First-principles data

According to r2SCAN, Ti$_{\mathrm{Si}}$ in sinoite (Si$_2$N$_2$O) (net spin 0 μB at charge 0 and 1 μB at charge -1) (remark: such barriers missed their lab check, and real ones can be far lower) has a classical capture barrier from the configuration-coordinate curves (electron capture at charge 0) of 0.21 eV and a Marcus capture barrier (electron capture at charge 0) of 0.18 eV.

According to r2SCAN-D4//ωB97X-D3(BJ), the gas-phase dissociative ionization e⁻ + Hf(NMe2)3(O2CH) → Hf(NMe2)2(O2CH)⁺ + NMe2 + 2 e⁻ (remark: not checked against measurements) has a thermochemical threshold energy at 0 K of 9.08 eV.

At the r2SCAN ΔSCF on r2SCAN+rVV10 geometries level, an F atom (in F4S; bonded to S; F-S 1.63 Å) of reacted SF6 (split into F4S (on La) and 2 × F (on La)) on bare hexagonal La$_2$O$_3$(0001) surface (coverage 0.83 per nm²) (remark: not checked against measurements; other products may be lower) shows an initial-state part of the F 1s shift (relative to F bonded to S in gaseous SF6) of -1.25 eV.

According to r2SCAN, an In atom (bonded to 6 O; 3.83 Å from the defect) at an O vacancy (charge +2; the missing O was bonded to 2 In and 2 Zn; nearest metals Zn at 2.3 Å, In at 2.4 Å, In at 2.4 Å, Zn at 2.7 Å and In at 3.8 Å) in amorphous In-Zn oxide (In:Zn = 5:1) (remark: not checked against measurements; a learned potential made the glass; without the cell's charged background, about 0.2 eV higher per unit of positive charge; with the core hole its sign may differ) has an initial-state In 1s binding-energy shift (relative to its element's mean in the defect-free film) of 0.07 eV and an initial-state In 1s binding-energy shift (relative to the same atom without the defect) of 0.07 eV.

At the optB88-vdW//rev-vdW-DF2 level, the surface reaction CH$_3$CH(CH$_3$)OH(ads) → CH$_3$C(CH$_3$)OH(ads) + H(ads) on Mo(110) precovered with 2.3 ethylcyclopentadienyl groups per nm² (1.75 nm² cell) (remark: the same calculation in rev-vdW-DF2 missed its lab check on clean surfaces' barriers) shows an activation barrier from the adsorbed reactant of 1.33 eV and an energy of the transition state relative to the gas-phase reactant of 0.56 eV.

According to r2SCAN-D4/SMD//B3LYP-D4 with 12 explicit outer waters, the equilibrium between [Hf(C$_2$H$_3$O$_2$)(OH)(H$_2$O)$_4$]²⁺ + H$_2$O and [Hf(C$_2$H$_3$O$_2$)(OH)$_2$(H$_2$O)$_4$]⁺ + H⁺ in water (ligand, in any protonation state: acetate) (remark: the same calculation in ωB97M-V/SMD missed its lab check; the method's mean absolute error on like measurements is 2.6 log units) has a pKa at 25 °C of 2.4.

At the RPBE level, a single Ag atom adsorbed on Rh(100) (remark: the same calculation in r2SCAN+rVV10 missed its lab check on metal adatoms) shows an adsorption energy from the free atom (negative if bound) of -2.250 eV.

At the HISS level, a Ga vacancy with added 2 H near the interface of pseudomorphic Al0.25Ga0.75N on GaN(0001) (4.2 Å into the Al0.25Ga0.75N from interface 1, the Ga face, (0001), of GaN against Al0.25Ga0.75N) (remark: one site in one model; not checked against measurements) shows a passivation reaction energy (negative if exothermic) exchanging atoms with H2 molecules (Fermi level at mid-gap of GaN) of -5.35 eV.

According to PBEsol on rescaled r2SCAN geometries, Ar trapped at a vacancy of Si in CoSi2 [Fm-3m] (Ar next to 4 Co and 6 Si) (remark: not checked against measurements) has a binding energy of interstitial Ar to the vacancy (positive if they attract, without zero-point energy) of 2.38 eV and a binding energy of interstitial Ar to the vacancy (positive if they attract, with zero-point energy from r2SCAN) of 2.38 eV.

At the HSE06 on r2SCAN geometries level, an O atom (bonded to 4 In; 3.30 Å from the defect) at an O vacancy holding one H (charge -1; as H on metal; the missing O was bonded to 1 In, 1 Ga and 1 Zn; nearest metals Ga at 1.8 Å, Zn at 1.9 Å, Zn at 2.5 Å, In at 2.7 Å and Ga at 3.6 Å) in amorphous multicomponent oxide with In, Ga and Zn cations in a mole ratio of 2:1:2 (remark: such values missed their lab check; a learned potential made the glass; it may ionize in a larger cell; metals trap two of the electrons, and in HSE06 such forms are almost never as stable as charge +1) shows a quadrupole coupling C_Q of ¹⁷O of -2.65 MHz.

At the r2SCAN+rVV10 with HSE06 band edges level, Li$_{\mathrm{Mo}}$ in 2H-MoSe$_2$ (in the growth that favours it most, with chemical potentials relative to the elements of -2.13 eV for Li and -2.27 eV for Mo) (remark: not checked against measurements) shows a formation energy with Fermi level at valence band top (charge +1) of 3.53 eV, a formation energy with Fermi level at valence band top (charge 0) of 3.62 eV, a formation energy with Fermi level at valence band top (charge -1) of 3.89 eV, a formation energy with Fermi level at valence band top (charge -2) of 4.76 eV, a formation energy with Fermi level at valence band top (charge -3) of 6.18 eV and a formation energy with Fermi level in mid gap of 3.19 eV.

At the HSE06 level, Sr$_{\mathrm{Ga}}$ in monoclinic Ga$_2$O$_3$ (charge +2, spin 3/2, on the Ga site with 6 O at a mean 2.00 Å, about Cs symmetry, nucleus: O with 2 Ga at 1.87 Å and 1 Sr at 2.34 Å, 3.82 Å from the atom with the most spin) (remark: a lower, rearranged state exists; a state with opposed spins is lower; the ground state is unsure) shows a principal ¹⁷O hyperfine value (smallest in size) of -2.95 MHz, a principal ¹⁷O hyperfine value (middle in size) of -3.29 MHz, a principal ¹⁷O hyperfine value (largest in size) of -87.8 MHz and a core-polarization part of the isotropic ¹⁷O hyperfine coupling of 23.9 MHz.

According to r2SCAN ΔSCF on r2SCAN+rVV10 geometries, a Cl atom (in Cl3Hf; bonded to Hf; one of 3 alike) of the adsorbed product of the step C-H* + HfCl4 → C-HfCl3* + HCl on hydrogen-terminated diamond(111) with one H per top C atom (coverage 1.14 per nm²) (remark: its lab check passed, but had no case like this; the product may have lower forms) has a core-level Cl 2p3/2 binding energy (from the vacuum level of the adsorbate-free surface, calibrated to one measured line) of 203.79 eV.

At the rev-vdW-DF2//r2SCAN+rVV10 level, the reaction 1/2 I2(g) → I(surface) on I adsorbed on clean InP(110), coverage 5.4 nm⁻² (1.47 nm² cell) (remark: r2SCAN+rVV10 missed its lab check on metals; a rebuilt layer, which a real surface needn't reach) shows a mean reaction energy (from zero up to this coverage) of -1.27 eV and a mean reaction energy (from 4.1 per nm² up to this coverage) of -1.05 eV.

At the RPBE on r2SCAN geometries level, Ge$_{\mathrm{Al}}$ in IrAl [#221] (remark: not checked against measurements) shows a solution energy (against bulk Ge and bulk Al) of 2.53 eV.

According to transition-state theory on HSE06-D3(BJ)//r2SCAN+rVV10, the reaction (O)2Al(OiPr)* + H2O → (O)2Al(OH)* + iPrOH (co-reactant's ligand exchange; following O-H* + AlMe2(OiPr) → O-AlMe(OiPr)* + CH4 and then O-H* + O-AlMe(OiPr)* → (O)2Al(OiPr)* + CH4; the grafted Al is bonded to two O and one OH of the surface) on hydroxylated α-Al2O3(0001), with 15.3 bridging OH per nm² (1.37 nm² cell) (remark: r2SCAN+rVV10 missed its lab check on barriers; the products lie above the transition state) has a log10 of the rate constant of crossing the barrier in s⁻¹ (from the adsorbed state, 300 °C) of 5.7 and a log10 of the rate constant of crossing the barrier in s⁻¹ (from the adsorbed state, 400 °C) of 6.8.

According to PBEsol on HSE06 geometries, a C$_{\mathrm{As}}$-Ga$_{\mathrm{As}}$ pair in zinc-blende GaAs [#216] (charge 0, spin 1/2, about Cs symmetry, nucleus: Ga with 1 Ga at 2.38 Å and 3 As at 2.45 to 2.47 Å, 2.38 Å from the atom with the most spin) (remark: probably depends on the cell's size) has a net spin on the atom (in its Voronoi cell) of 0.003 electrons.

According to B3LYP-D4/C-PCM with no outer waters, [Cu(C$_6$H$_{18}$N$_4$)]⁺ in aqueous solution (roughly tetrahedral, singlet, ligand bound by 4 amine N; ligand, in any protonation state: triethylenetetramine) has a shortest bond length from Cu to the ligand's amine N of 2.048 Å and a longest bond length from Cu to the ligand's amine N of 2.290 Å.

At the PBEsol ΔSCF on r2SCAN+rVV10 geometries level, a surface O atom (bonded to H and 2 Zr; donating an H bond to Cl; 0.2 Å below the adsorbate-free surface's top heavy atom) beside the adsorbed product of the step O-H* + TaCl5 → O-TaCl4* + HCl on ZrO$_2$($\bar{1}$11) (monoclinic, hydroxylated, bridging OH at 4.5 nm⁻²) (coverage 0.75 per nm²) (remark: its lab check passed, but had no case like this; the product may have lower forms) shows a core-level O 1s binding energy (from the vacuum level of the adsorbate-free surface, calibrated to one measured line) of 535.62 eV and a core-level O 1s binding-energy shift (relative to the substrate's own line) of 0.80 eV.

According to ωB97M-V//ωB97X-D3(BJ), the gas-phase abstraction Al(CH3CH(CH3)O)(CH3)2 + O → Al(CH3CH(CH3)O)(CH2)(CH3) + OH has a reaction enthalpy at 298 K of -15.3 kJ/mol, a Gibbs energy of reaction at 100 °C and 1 bar of -22.9 kJ/mol, a Gibbs energy of reaction at 200 °C and 1 bar of -25.5 kJ/mol, a Gibbs energy of reaction at 300 °C and 1 bar of -28.1 kJ/mol and a Gibbs energy of reaction at 400 °C and 1 bar of -30.9 kJ/mol.

At the HSE06 level, an In$_{\mathrm{Si}}$-Pt$_{\mathrm{Si}}$ pair in diamond cubic Si (net spin 1 μB at charge 0 and 0 μB at charge -1) shows a mass-weighted displacement ΔQ between the charge states (0/-1) of 2.94 amu^½ Å and a largest displacement of an atom between the charge states (0/-1) of 0.15 Å.

According to r2SCAN+rVV10, a C atom (in C2H5Al; bonded to 3 H and C) of the adsorbed product of the step O-H* + O-AlEt2* → (O)2AlEt* + C2H6 (earlier: AlEt3 monomer binds at O-H and loses Et as C2H6) on amorphous Ta$_2$O$_5$ surface at a coverage of 4.7 OH per nm² (coverage 0.79 per nm²) (remark: one small patch, and a learned potential made the glass; the surface is metastable, as it has a lower form; the product may have lower forms) has a bond length C-H of 1.09 Å, a bond length C-C of 1.54 Å and a height above the adsorbate-free surface's top heavy atom of 0.0 Å.

According to DD-PBE0 on r2SCAN geometries, a single interstitial Ru atom in a-MgAl$_2$O$_4$ (charge +3, Fermi level at mid-gap, mean over cells' lowest sites) (remark: not checked against measurements; a learned potential made the glass) has a solution energy (against a free Ru atom) of -1.85 eV.

According to harmonic transition-state theory on optB88-vdW//rev-vdW-DF2, cyclo[C(CH$_2$CH)CHCHCHCH]* + * → cyclo[C(CH$_2$C)CHCHCHCH]* + H* over Ir(100) (remark: the same calculation in rev-vdW-DF2 missed its lab check on barriers) has a log10 of the forward rate constant in s⁻¹ (200 °C) of 6.7, a log10 of the forward rate constant in s⁻¹ (300 °C) of 7.9, a log10 of the forward rate constant in s⁻¹ (400 °C) of 8.7 and a log10 of the backward rate constant in s⁻¹ (300 °C, per site at unit coverages) of 5.9.